DFT results

## Ag2MgSiSe3S in Cm, As on Se's site
r²SCAN, against HSE06's band edges results
defect donor level below the conduction band edge: 1.68 eV
ionization energy of the deepest defect level, measured from the nearer band edge: 0.71 eV
depth of the impurity acceptor level above the top of the valence band: 1.19 eV

## monoclinic Mg$_{3}$Zn$_{2}$O$_{5}$ in #12, chromium on the magnesium site (Cr$_{Mg}$)
r²SCAN, against HSE06's band edges results
defect donor level below the conduction band edge: 0.23 eV
deepest-level depth for Cr: 0.75 eV

## trigonal RbKSeO$_{3}$ in #164, nitrogen on the oxygen site (N$_{O}$)
r²SCAN, against HSE06's band edges results
defect donor level below the conduction band edge: 4.81 eV
ionization energy of the deepest defect level, measured from the nearer band edge: 2.73 eV
E$_{A}$ − E$_{V}$: 2.73 eV

## Mg2ZrO4 in P4122, interstitial Cu
r²SCAN, against HSE06's band edges results
defect donor level below the conduction band edge: 1.02 eV
ionization energy of the deepest defect level, measured from the nearer band edge: 2.19 eV